Computed values

Si2H6 adsorbed on a free sheet of graphene, coverage 0.77 per nm², intact
functional: r2SCAN+rVV10
remark: some Bader basins are ill defined
net Bader charge of the adsorbate: 0.00 e

gaseous Ni(C2Me2)(CO)2, name: (2-butyne)dicarbonylnickel
functional: ωB97M-V//ωB97X-D3(BJ)
ΔE_relax (cation, neutral geometry → cation geometry): -0.61 eV

Si(100)-(2×1), with one Cl on each dimer atom, C atom (in CF2; bonded to 2 F, and to 2 Si of the surface) of reacted CF2 (inserted into a surface Si-Si bond), coverage 0.85 per nm²
functional: HSE06 ΔSCF on r2SCAN+rVV10 geometries
remark: other products may be lower
C 1s binding energy (referenced to the vacuum level of the adsorbate-free surface, calibrated to one measured line): 293.09 eV

the gas-phase dissociation Ru(chd) → Ru + chd, chd: 1,3-cyclohexadiene
functional: CCSD(T)//ωB97X-D3(BJ)
remark: not checked against measurements; some of this molecule's thresholds have a large triples correction; an atom's spin-orbit lowering may be too small
BDE(0 K): 2.52 eV

initially clean Cu(111) after adsorption of 6.1 F atoms per nm², surface unit cell of 0.66 nm²
functional: r2SCAN+rVV10
remark: this method missed its lab check on level shifts
vacuum level relative to the Fermi level: 5.89 eV
work function change relative to the unmodified surface: 0.94 eV

non-polar orthorhombic (Pbcn) HfO2 with Be on 3.12% of the cation sites and compensating vacancies on 1.56% of the O sites, stress-free, one quasi-random Hf31BeO63 cell
functional: r2SCAN meta-GGA
remark: not checked against measurements
minimum pseudocubic lattice parameter: 4.916 Å
median of the three pseudocubic lattice parameters: 5.214 Å
longest edge of the pseudocubic cell: 5.724 Å

HfN in #225, O_i defect, energetically preferred site, O with 4 Hf and 4 N neighbors, referenced to O2 gas
functional: RPBE on rescaled r2SCAN geometries
remark: not checked against measurements
solution energy without ZPE correction: -0.21 eV
solution energy including r2SCAN zero-point energy: -0.13 eV

reaction Al(CH3CH(CH2)CH3)(acac)* → Al(CH3CH(CH2)CH3)* + acac* on Al-terminated RuAl(100), acac: acetylacetonate
functional: rev-vdW-DF2
remark: this method puts whole depositions too far uphill
energy change of the surface reaction, each species adsorbed on its own: 2.03 eV